an adatom of O on free-standing monolayer SnS (puckered) by HSE06 (remark: an unsure charge correction; such values missed their lab check) → transition level above valence band (+2/0) 0.17 eV, transition level below conduction band (+2/0) 2.06 eV, transition level relative to the vacuum level (+2/0) -5.04 eV, transition level above valence band (0/-2) 1.65 eV, transition level below conduction band (0/-2) 0.58 eV, transition level relative to the vacuum level (0/-2) -3.56 eV
Mo interstitial in a-In2O3, most stable site in each amorphous cell, cell-averaged by HSE06 on r2SCAN geometries (remark: not checked against measurements; a learned potential made the glass; an electronic state is unsure; charge or spin leaves the guest in some cells; a charge between them is left out, as it didn't stay on the guest; inside a band) → transition level above valence band (+6/0) 2.41 eV
substitutional Hf on the Mo site in freestanding 2H-MoS2 monolayer by r2SCAN+rVV10 (remark: such values missed their lab check) → transition level above valence band (-1/-2) 1.69 eV, transition level below conduction band (-1/-2) 0.08 eV, transition level relative to the vacuum level (-1/-2) -4.47 eV
zinc-blende gallium antimonide, Cl at an interstitial site by DD-RSH-CAM (remark: an unsure finite-size correction; a lower state may be missing; not converged with the cell's size; spin-orbit coupling matters here, and is left out; this method missed its lab check) → transition level above valence band (+1/-1) 0.40 eV, transition level below conduction band (+1/-1) 0.61 eV
hafnia (HfO2) (Pca21), Cr at an interstitial site by r2SCAN with HSE06 band edges (remark: a lower state may be missing; less sure for a partly filled d or f shell; a charge may not be stable; the host's gap may be too narrow) → transition level above valence band (+3/+2) 3.67 eV, transition level below conduction band (+3/+2) 2.41 eV, transition level above valence band (+2/+1) 3.89 eV, transition level below conduction band (+2/+1) 2.20 eV
monoclinic gallium(III) oxide, Fe-for-Ga substitution, charge-state-specific ground-state geometry by r²SCAN (remark: the spin is unsure; not checked against measurements) → transition level above valence band (+1/0) 0.49 eV, pressure coefficient of the transition level's height above the valence band (+1/0) 18 meV/GPa, pressure coefficient of the transition level's depth below the conduction band (+1/0) 27 meV/GPa
magnesium aluminate spinel, B at an interstitial site by HSE06 (remark: a lower state may be missing; the host's gap may be too narrow; this method missed its lab check) → transition level above valence band (-1/-2) 6.81 eV, transition level below conduction band (-1/-2) 0.37 eV
Al interstitial in a-GeO2, most stable site in each amorphous cell, cell-averaged by DD-PBE0 on r2SCAN geometries (remark: not checked against measurements; a learned potential made the glass) → transition level above valence band (+3/+1) 3.30 eV
disilicon dinitride oxide (Si2ON2) (Cmc21), Ag-for-Si substitution by DD-RSH-CAM (remark: less sure for a partly filled d or f shell; the host's gap may be too wide) → transition level above valence band (-2/-3) 5.46 eV, transition level below conduction band (-2/-3) 2.65 eV
rutile magnesium fluoride (P42/mnm), As at an interstitial site by DD-RSH-CAM (remark: a lower state may be missing; the host's gap may be too wide; this method missed its lab check) → transition level above valence band (0/-1) 10.30 eV, transition level below conduction band (0/-1) 3.90 eV, transition level above valence band (-1/-2) 11.33 eV, transition level below conduction band (-1/-2) 2.88 eV, transition level above valence band (-2/-3) 11.98 eV, transition level below conduction band (-2/-3) 2.23 eV
interstitial O in amorphous InGaZnO4 (cooled at 270 K/ps), mean over sites by HSE06 (remark: a learned potential made the glass; not checked against measurements, and a related check on crystals missed) → transition level above valence band (0/-2) 1.43 eV
Rh_i in a-SiCN:H ([H] = 39 at.%), most stable site in each amorphous cell, cell-averaged by DD-PBE0 on r2SCAN geometries (remark: not checked against measurements; the glass is a bond-switching model) → transition level above valence band (+3/+2) 0.44 eV, transition level above valence band (+2/+1) 0.66 eV, transition level above valence band (+1/0) 2.86 eV, transition level above valence band (0/-1) 3.11 eV